With PBEsol on HSE06 geometries, we obtain for V_Si–C_Si in 4H-SiC (space group P6_3mc, No. 186) (polytype: 4H, defect charge: -1, total spin: 3/2, sites: hexagonal Si and quasi-cubic Si, approx. defect point group: Cs) a total spin-up minus spin-down population of the C atoms of 2.76 electrons and a total spin-up minus spin-down population of the Si atoms of 0.24 electrons.